Computed values

crystal  symmetry  theory  result
RbLiCdO2  P3m1, No. 156  GGA-PBEsol  elastic tensor component C13 46.28 GPa; elastic tensor component C33 120.2 GPa; elastic tensor component C44 32.75 GPa; VRH Poisson's ratio 0.290; longitudinal wave speed cL in a polycrystal 4.458 km s⁻¹; polycrystalline transverse sound velocity 2.426 km s⁻¹
InGa4P5  R3m, No. 160  GGA-PBEsol  elastic tensor component C13 40.05 GPa; elastic tensor component C33 165.3 GPa; elastic tensor component C44 41.26 GPa; VRH Poisson's ratio 0.254; empirical Vickers hardness estimate 7.084 GPa; longitudinal wave speed cL in a polycrystal 5.745 km s⁻¹
Ni5Au  P4/mmm  GGA-PBEsol  elastic tensor component C13 186.0 GPa; elastic tensor component C33 242.2 GPa; elastic tensor component C44 114.9 GPa; largest atomic spin magnetic moment 0.660 μB; VRH Poisson's ratio 0.336; longitudinal wave speed cL in a polycrystal 5.215 km s⁻¹
La2SnN  R-3m, No. 166  GGA-PBEsol  elastic tensor component C13 60.88 GPa; elastic tensor component C33 139.0 GPa; elastic tensor component C44 41.58 GPa; orientationally averaged unscreened plasma frequency 3.291 eV; intraband plasma frequency ωp (E ∥ ab) 3.837 eV; ρ0λ averaged over transport directions 23.52 10⁻¹⁶ Ω m²
Fe3Co4Ge  P4/mmm, No. 123  HSE  elastic tensor component C13 133.5 GPa; elastic tensor component C33 286.0 GPa; elastic tensor component C44 136.1 GPa; largest atomic spin magnetic moment 3.328 μB; VRH Poisson's ratio 0.254; longitudinal wave speed cL in a polycrystal 6.299 km s⁻¹
Ga2AlBN4  P-42m, No. 111  GGA-PBEsol  elastic tensor component C13 167.5 GPa; elastic tensor component C33 332.1 GPa; elastic tensor component C44 188.2 GPa; VRH Poisson's ratio 0.242; empirical Vickers hardness estimate 21.25 GPa; longitudinal wave speed cL in a polycrystal 9.047 km s⁻¹
AcScTeO6  P312, No. 149  PBEsol+D3(BJ)  elastic tensor component C13 89.58 GPa; elastic tensor component C33 152.2 GPa; elastic tensor component C44 61.55 GPa; VRH Poisson's ratio 0.323; longitudinal wave speed cL in a polycrystal 5.584 km s⁻¹; polycrystalline transverse sound velocity 2.857 km s⁻¹
Pd2PtSn  P4/mmm, No. 123  HISS  elastic tensor component C13 144.7 GPa; elastic tensor component C33 263.3 GPa; elastic tensor component C44 85.67 GPa; VRH Poisson's ratio 0.334; longitudinal wave speed cL in a polycrystal 4.537 km s⁻¹; polycrystalline transverse sound velocity 2.264 km s⁻¹